Calculated properties

With r2SCAN+rVV10, we obtain for BF3 adsorbed on hydroxylated α-Al2O3(0001), with 15.3 bridging OH per nm² (coverage 0.73 per nm², intact) (remark: not checked against measurements) an adsorption energy (negative if bound) of -1.59 eV.
Calculations on flake-C13 adsorbed on Rh(211) (flake-C13: three fused rings of six bare carbon atoms, around one that they share) with RPBE//rev-vdW-DF2 (remark: the same calculation in rev-vdW-DF2 missed its lab check) yield a formation energy (against CH4(g) and H2(g)) of 24.54 eV.
Calculations on the reaction [C2H3O2]* + HfCl4 → Cl* + [C2H3O2]HfCl3 at a full inhibitor layer of acetic acid (bound by AcOH + OH* → C2H3O2* + H2O; 3.4 per nm²) on OH-terminated amorphous SiO₂ (4.1 OH nm⁻²) (lateral cell area 1.45 nm², under 10 Pa of gas) with transition-state theory on rev-vdW-DF2//r2SCAN+rVV10 (remark: not checked against measurements; an unconfirmed saddle; one patch of a glass that a learned potential made; the slab has a lower form; with estimated vibrations) yield a log10 of the rate constant of the reaction from the adsorbed state in s⁻¹ (250 °C) of 1.3.
Calculations on an O atom (bonded to 2 Ga and 1 Zn; 3.01 Å from the defect) at an O vacancy (charge +2; the missing O was bonded to 1 In, 2 Ga and 1 Zn; nearest metals Zn at 2.3 Å, In at 2.6 Å, Ga at 2.8 Å, Ga at 2.9 Å and Ga at 3.1 Å) in amorphous In-Ga-Zn oxide (In:Ga:Zn = 1:3:6) with HSE06 on r2SCAN geometries (remark: such values missed their lab check; a learned potential made the glass) yield a quadrupole coupling C_Q of ¹⁷O of 5.51 MHz.